DFT results

With LDA, we obtain for a monolayer of NbOI2-structured NbOClBr with its Cl above and its Br below (polar initial guess, then relaxed) (remark: not checked against measurements) a repeat distance along the metal-oxygen chains of 3.817 angstrom, a halogen-bridged lattice constant of 6.754 angstrom, a thickness t between the top and bottom planes of atoms of 4.00 angstrom, a metal–metal dimerization (long minus short M–M distance across the halogen bridges) of 0.868 angstrom, a 2D in-plane polarisation of 55 pC/m and an electrostatic potential difference (top vacuum minus bottom vacuum) of -0.432 V. Calculations on an NbOI2-type monolayer of NbOI2 (at -2% strain along the halogen-bridged axis with the other axis held, relaxed from a polar start) with PBEsol (remark: not checked against measurements) yield a repeat distance along the metal-oxygen chains of 3.860 angstrom, a halogen-bridged lattice constant of 7.317 angstrom, a thickness t between the top and bottom planes of atoms of 4.59 angstrom, a metal–metal dimerization (long minus short M–M distance across the halogen bridges) of 1.201 angstrom, a 2D in-plane polarisation of 52 pC/m and an effective charge from the dipole moment per metal atom divided by its polar displacement of 10.4 e. Calculations on 1L NbOClI (NbOI2 prototype) with alternating Cl and I bridges and Cl-bridged metal dimers (polar initial guess, then relaxed) with PBEsol (remark: not checked against measurements) yield a repeat distance along the metal-oxygen chains of 3.857 angstrom, a halogen-bridged lattice constant of 7.146 angstrom, a thickness t between the top and bottom planes of atoms of 3.88 angstrom, a metal–metal dimerization (long minus short M–M distance across the halogen bridges) of 1.291 angstrom, a 2D in-plane polarisation of 88 pC/m and an effective charge from the dipole moment per metal atom divided by its polar displacement of 10.3 e.